| crystal | symmetry | functional | result |
|---|---|---|---|
| LiB15 | Imma | r2SCAN meta-GGA | interband ε2 (3 eV) 5.1; interband ε2 (5 eV) 6.9 |
| Au3SbTe | R3m | r²SCAN+rVV10 | interband ε2 (0.5 eV) 6.6; interband ε2 (0.75 eV) 5.5; interband ε2 (1 eV) 4.7; interband ε2 (1.25 eV) 3.6; interband ε2 (1.5 eV) 3.2; interband ε2 (2 eV) 14 |
| Hf4ZnIn2 | Cmmm | r2SCAN meta-GGA | interband ε2 (0.5 eV) 48; interband ε2 (0.75 eV) 32; interband ε2 (1 eV) 30; interband ε2 (1.25 eV) 33; interband ε2 (1.5 eV) 27; interband ε2 (2 eV) 24 |
| Ca2ZnGa6 | C2/m | r2SCAN meta-GGA | interband ε2 (3 eV) 16; interband ε2 (5 eV) 4.9 |
| Ti4TaC4 | I4/m | r2SCAN meta-GGA | interband ε2 (0.5 eV) 34; interband ε2 (0.75 eV) 20; interband ε2 (1 eV) 19; interband ε2 (1.25 eV) 22; interband ε2 (1.5 eV) 27; interband ε2 (2 eV) 23 |
| Ni3Zn | Cmmm | r2SCAN meta-GGA | interband ε2 (3 eV) 9.7; interband ε2 (5 eV) 8.1 |
| Ca3In12Sn | P4/mmm | r2SCAN meta-GGA | interband ε2 (3 eV) 6.4; interband ε2 (5 eV) 3.2 |
| ScRuP | P-62m | r2SCAN meta-GGA | interband ε2 (0.5 eV) 7.6; interband ε2 (0.75 eV) 8.7; interband ε2 (1 eV) 11; interband ε2 (1.25 eV) 15; interband ε2 (1.5 eV) 15; interband ε2 (2 eV) 20 |